DFT results

Q: What does HSE give for polar Pca2₁ orthorhombic Hf0.75Zr0.25O2 (stress-free, one quasi-random Hf24Zr8O64 cell) (remark: not checked against measurements)?
A: The arithmetic mean of the Voigt and Reuss bulk moduli is 219 GPa and the Hill shear modulus, GH is 117 GPa.

Q: What does HSE06+D3(BJ)//r2SCAN+rVV10 give for a 2-atom Ni cluster on monolayer 1T-SnS2 (lowest form found, including any reaction with the surface) (remark: the same calculation in r2SCAN+rVV10 missed its lab check; an atom lies within the surface; it reacts with the surface, and a lower structure may well be missing)?
A: The energy per atom to break the cluster up completely into isolated adatoms on the surface is -0.19 eV and the energy released per atom on forming the adsorbed cluster from free gas-phase atoms (positive if exothermic) is 3.21 eV.

Task: estimate the PBE0-D3(BJ)//ωB97X-D3(BJ) result for gaseous Ru(iPrCp) (name: (isopropylcyclopentadienyl)ruthenium).
Answer: electronic spin-state splitting E_quartet − E_doublet 0.31 eV

Q: What does LDA on r2SCAN+rVV10 geometries give for hafnium substituting for aluminum at the 180-degree domain wall on (10-10) in wurtzite AlN (the zigzag inversion boundary IDB*, at +4% biaxial strain across the polar axis, charge +1, one defect per 94 Å² of wall) (remark: not checked against measurements; uncorrected for its images' field, which can attract the wall)?
A: The defect–domain-wall binding energy (positive = attractive) is 0.122 eV and the absolute difference in defect energy between the two domains is 0.000 eV.

Task: estimate the HSE06 ΔSCF on r2SCAN geometries result for a Zn atom (neighbours O at 1.90, 1.93, 1.98 and 2.00 Å; nearest metal In at 2.74 Å; 3.99 Å from the defect) at interstitial H (charge +1; as a hydroxyl; nearest metals In at 2.6 Å, In at 2.6 Å, In at 2.7 Å, Ga at 2.8 Å and Ga at 2.9 Å) in In-Ga-Zn oxide (amorphous, 3:1:2 metal atomic ratio) (remark: not checked against measurements; a learned potential made the glass; without the cell's charged background, about 0.2 eV higher per unit of positive charge).
Answer: XPS chemical shift ΔEb of the Zn 2p level relative to its mean in the defect-free film -0.52 eV

Task: estimate the r2SCAN molecular dynamics result for one impact of a neutral 5 eV Ar atom on graphite(0001) (incident at 60° from the normal, on a line that passes 1.38 Å from C at the top and 1.31 Å from C at the top, slab at 0 K, at the moment of the greatest force on the projectile) (remark: one trajectory, not a mean).
Answer: force on the incident particle 3.1 eV/Å, instantaneous distance of the projectile from the nearest carbon atom 2.52 angstrom and depth of the projectile relative to the highest host atom (positive below, negative above) -2.29 angstrom

Q: What does r²SCAN give for the fcc Cu(111) / MnP-type PtSi(010) junction (listed from the bottom up, matched at 24:4 surface cells, strained by up to 1.2%, each crystal's close-packed rows turned from the last one's by 8°) (remark: an idealized interface)?
A: The interlayer spacing between the lower Cu and the upper PtSi is 2.14 angstrom, the minimum Cu–Si distance across the lower Cu/upper PtSi interface is 2.25 angstrom and the minimum Cu–Pt distance across the lower Cu/upper PtSi interface is 2.50 angstrom.

Q: What does DD-r2SCAN give for mercury substituting for silicon (Hg_Si) in alpha-quartz SiO2 (P3221, #154) (net spin 0 μB at charge 0 and 1 μB at charge -1, in a metastable form at charge -1) (remark: a lower electronic state was found; the carrier changes its orbital on the way; one vibration describes it poorly; from an extrapolated curve; such barriers missed their lab check, and real ones can be far lower)?
A: The classical barrier for electron capture at charge state 0 (configuration-coordinate diagram) is 0.02 eV.

Task: estimate the r2SCAN+rVV10 result for a surface Co atom (bonded to H and 7 Si; 0.6 Å below the adsorbate-free surface's top heavy atom) beside reacted AlH3(NMe3) (split into C3H11AlN (on Co and Si) and H (on Co)) on bare CoSi2(111), ending in a Si-Co-Si trilayer (coverage 0.91 per nm²) (remark: other products may be lower).
Answer: d(Co–H) 1.58 angstrom, shortest Co-Si bond distance 2.26 angstrom and largest bond length d(Co–Si) 2.37 angstrom

Task: estimate the PBEsol on rescaled r2SCAN geometries result for a free-standing [100] NW (diameter 0.78 nm) of zirconium nitride (ZrN) (Fm-3m, #225) (18 atoms per repeat, as Zr9N9, 300 K, current along the wire) (remark: not checked against measurements).
Answer: ballistic conductance at -0.2 eV relative to the Fermi level 5.17 G₀, ballistic conductance at -0.1 eV relative to the Fermi level 6.66 G₀, ballistic conductance at +0.1 eV relative to the Fermi level 6.10 G₀ and ballistic conductance at +0.2 eV relative to the Fermi level 8.15 G₀

Q: What does PBEsol with a finer k-mesh on r2SCAN+rVV10 geometries give for a short-circuited Al(111)/wurtzite Al0.67Sc0.33N(0001)/Al(111) capacitor (8 cation planes thick, ordered alloy with zigzag chains of the rarer cation, fcc Al strained to fit the film, abrupt single-domain model, with 1/3 H added for each outermost cation at its top interface, at the bottom electrode) (remark: the same calculation in r2SCAN+rVV10 missed its lab check; an electrode reconstructed; includes any change in the interface's bonding)?
A: The Φn(P away from electrode) − Φn(P toward electrode) is -0.26 eV.

Task: estimate the HSE result for interstitial O in a stack of orthorhombic Hf0.5Zr0.5O2 between TiN(111) electrodes with 5.6 more O per nm² (1.5 Å from the electrode's outer plane at interface 2, 6.3×10¹³ per cm²) (remark: one site in one model; the defect moves or rebonds away from this site; run without spin; only its sign was checked against measurements).
Answer: electron injection barrier shift (positive = EWF increase) 0.29 eV

Task: estimate the HSE result for an O vacancy in amorphous In-Ga-Zn oxide (In:Ga:Zn = 3:1:1) (mean over 3 sites with 3 In + 1 Zn around the O site) (remark: a learned potential made the glass; not checked against measurements).
Answer: lowest single-step vacancy migration energy, charge state +2 0.57 eV

Task: estimate the RPBE//rev-vdW-DF2 result for cyclo[CCCCHCHCH](ads) → CCHCHCHCC(ads) on the Al-terminated (100) surface of RuAl (remark: not checked against measurements).
Answer: reaction energy at infinite separation of the adsorbed species 1.68 eV

Q: What does rev-vdW-DF2//r2SCAN+rVV10 give for the reaction NH3(g) → NH2* + H* (dissociative adsorption) at the two atoms of one dimer (bare Si and bare Si) on clean silicon (001) surface with a 2×1 reconstruction (2.36 nm² cell) (remark: r2SCAN+rVV10 missed its lab check on barriers)?
A: The activation energy from the adsorbed state is 0.96 eV, the ΔETS with reactants at infinite separation as reference is -0.52 eV and the reverse activation energy is 1.58 eV.

Q: What does scalar-relativistic r2SCAN give for the Co + I system (two neutral atoms in free space) (lowest electronic state found, classical scattering by the repulsive part of the potential, by centre-of-mass energy) (remark: not checked against measurements)?
A: The momentum-transport cross section for collisions at 100 eV is 4.37 Å², the momentum-transport cross section for collisions at 300 eV is 2.79 Å², the momentum-transport cross section for collisions at 1000 eV is 1.52 Å² and the momentum-transport cross section for collisions at 3000 eV is 0.805 Å².

Task: estimate the r2SCAN+rVV10 result for chromium substituting for molybdenum (Cr_Mo) in 3R-MoS2 (R3m, #160).
Answer: no. of unpaired electrons for defect charge 0 0.0, no. of unpaired electrons for defect charge -1 1 and μ_Cr in the PAW sphere at defect charge state q = -1 1.47 Bohr magnetons

Task: estimate the LAK on r2SCAN geometries result for an O atom (bonded to 1 In and 2 Ga at 1.84 to 2.13 Å) in low-density amorphous InGaZnO4 (5.24 g/cm³) (defect-free, quenched sample 3) (remark: such values missed their lab check; a learned potential made the glass).
Answer: NQCC C_Q for ¹⁷O 4.49 MHz

Q: What does scalar-relativistic MP2 give for the O + Tc system (two neutral atoms in free space) (lowest electronic state found, head-on collision, by centre-of-mass energy) (remark: not checked against measurements)?
A: The closest-approach distance at 1 eV is 1.278 angstrom, the closest-approach distance at 3 eV is 1.241 angstrom, the closest-approach distance at 10 eV is 1.150 angstrom, the closest-approach distance at 30 eV is 1.010 angstrom, the closest-approach distance at 100 eV is 0.820 angstrom and the closest-approach distance at 300 eV is 0.641 angstrom.

Task: estimate the HSE result for a Si atom (bonded to 3 O at 1.62 to 1.63 Å and 1 Si at 2.40 Å; 1.3 Å from the defect's centre; 2.4 Å into the amorphous SiO2 from the interface) at an O vacancy (charge 0; 1.4 Å into the amorphous SiO2 from the interface) in a stack of (001)Si/SiO2 structure (remark: one small model of the interface).
Answer: ground-state IAO charge of Si 1.43 e

Q: What does PBEsol on r2SCAN+rVV10 geometries give for an antipolar o-ZrO2 (010) film (Pbca, freestanding, 6 cation layers thick) (indexed on a 10.1 × 5.3 × 5.1 Å cell, with 2 H2O taken up on each face per 51 Å² cell) (remark: the same calculation in r2SCAN+rVV10 missed its lab check)?
A: The surface energy per unit area (mean of both faces, relative to the crystal and free H2O at 0 K) is 0.36 J/m2 and the average adsorption energy E_ads per H2O molecule, referenced to the clean slab (negative if favourable) is -1.935 eV.

Task: estimate the ωB97M-V//r2SCAN+rVV10 result for the reaction Zn* + 2 F* + C2H6(g) → Zn vacancy + ZnF(C2H5)(g) + HF(g) at a top Zn atom (originally bonded to 5 F) on ZnF2(110) (1.65 nm² cell) (remark: r2SCAN+rVV10 missed its lab check on which materials etch).
Answer: energy change of the overall reaction per etched atom 4.55 eV

Q: What does LAK + Boltzmann transport with a constant relaxation time give for calcium nickel germanide (Ca4Ni4Ge3) (Cmcm, #63) (r2SCAN structure, axes a < b < c) (remark: the same calculation in r2SCAN missed its lab check on Hall coefficients for a constant mean free path; so anisotropic that a polycrystal's value can lie far from the mean)?
A: The ordinary RH (B ∥ a, B → 0, 295 K) is -15.2 ×10⁻¹⁰ m³/C, the ordinary low-field Hall coefficient RH for B ∥ b at 295 K (negative for electrons) is 1.61 ×10⁻¹⁰ m³/C, the ordinary Hall coefficient R0 in the low-field limit (T = 295 K, H ∥ c, negative for electrons) is 0.964 ×10⁻¹⁰ m³/C and the low-field ordinary Hall constant at 295 K, averaged over field directions (positive if hole-like) is -4.19 ×10⁻¹⁰ m³/C.

Q: What does DD-PBE0 on HSE06 geometries give for a gallium monovacancy (V_Ga) in gallium nitride (GaN) (charge -1, spin 1, about Cs symmetry, nucleus: Ga with 4 N at 1.86 to 1.99 Å, 3.32 Å from the atom with the most spin, mean of 2 alike)?
A: The nuclear quadrupole coupling constant (NQCC) of gallium-69 is -27.4 MHz and the N↑ − N↓ in the atom's Voronoi cell is -0.001 electrons.

Task: estimate the HSE06 (relaxed in HSE06) result for a water molecule taken up intact or as two OH groups by an amorphous oxide of indium, gallium and zinc in the atomic ratio 1:3:2 (remark: a learned potential made the glass; not checked against measurements, and a related check on crystals missed).
Answer: standard deviation over sites beside voids of the energy as two hydroxyls less that as the whole molecule 0.42 eV

Q: What does r2SCAN+rVV10//rev-vdW-DF2 give for the reaction Ti(Cp)* → Ti* + (Cp)* on Si-terminated C49-TiSi2(021) (axes a < c < b) (remark: the same calculation in rev-vdW-DF2 missed its lab check; no saddle, and the path may rise further)?
A: The maximum energy along the proposed reaction path, relative to the adsorbed reactant is 2.47 eV.

Task: estimate the rev-vdW-DF2 result for Al/Ni-terminated NiAl(110) with adsorbed CCHCHCHC (remark: this method missed its lab check).
Answer: ΔEf [CH4(g)/H2(g) reference] 6.35 eV

Q: What does r2SCAN+rVV10//rev-vdW-DF2 give for the Ti(CH3C(CH3)O) surface species on TiN(100) whose outermost layer consists of N and Ti atoms (remark: the same calculation in rev-vdW-DF2 missed its lab check)?
A: The formation energy (reference phases: Ti(s), CH4(g), H2O(g), H2(g)) is 2.65 eV.

Task: estimate the LAK on r2SCAN geometries result for a Zn atom (neighbours O at 1.94 and 2.05 Å; H at 1.63 Å; nearest metal Ga at 2.54 Å; 1.63 Å from the defect) at an O vacancy holding one H (charge 0; as H on metal; the missing O was bonded to 1 Ga and 3 Zn; nearest metals Zn at 1.7 Å, Zn at 2.0 Å, Ga at 2.2 Å, Zn at 2.7 Å and Ga at 3.3 Å) in amorphous Ga-Zn oxide (Ga:Zn = 1:1) (remark: a learned potential made the glass; this form is never the stable one in HSE06).
Answer: s-orbital spin population in the atom's PAW sphere 0.036 electrons, l = 1 projected spin population in the atom's PAW augmentation sphere 0.065 electrons and on-site d spin population (PAW sphere) 0.011 electrons

Q: What does HSE give for interstitial Al in 2H-WSe2 (P63/mmc) (remark: a lower state may be missing; a further charge may be stable; a charge may not be stable; this method missed its lab check)?
A: The maximum stable charge state is 3 e.

Task: estimate the LAK on r2SCAN geometries result for an O atom (neighbours Ga at 1.84 Å (which has 4 O), Zn at 1.99 Å (5 O), In at 2.11 Å (5 O); 2.63 Å from the defect) at interstitial H (charge 0; as H on metal; nearest metals Zn at 1.9 Å, Zn at 1.9 Å, In at 2.8 Å, In at 3.0 Å and Ga at 3.2 Å) in amorphous In-Ga-Zn oxide (In:Ga:Zn = 2:3:1) (remark: a learned potential made the glass; this form is never the stable one in HSE06).
Answer: ¹⁷O isotropic hyperfine coupling constant -13.1 MHz, smallest-magnitude principal value of the ¹⁷O hyperfine tensor -1.4 MHz, ¹⁷O hyperfine principal value (intermediate in magnitude) -1.8 MHz and largest-magnitude principal value of the ¹⁷O hyperfine tensor -36.3 MHz

Task: estimate the B2GP-PLYP-D3(BJ)//ωB97X-D3(BJ) result for the gas-phase dissociative ionization e⁻ + ZrCl2(NEtMe) → ZrCl2⁺ + NEtMe + 2 e⁻ (remark: not checked against measurements).
Answer: thermochemical onset at 0 K 11.45 eV